Calculated properties

Q: What does r2SCAN give for an O atom (bonded to 2 In and 1 Ga at 1.95 to 2.16 Å) in low-density a-InGaZnO4 (ρ = 5.24 g/cm³) (melt-quench model no. 7, without defects) (remark: such values missed their lab check; a learned potential made the glass)?
A: The NQCC C_Q for ¹⁷O is 4.95 MHz and the η_Q is 0.47.